| Formula | Symmetry | Method | Average electron effective mass [m_0] |
|---|---|---|---|
| Cd₂Mg₂SeTe₃ | R3m, rhombohedral | GGA-PBEsol | 0.12 |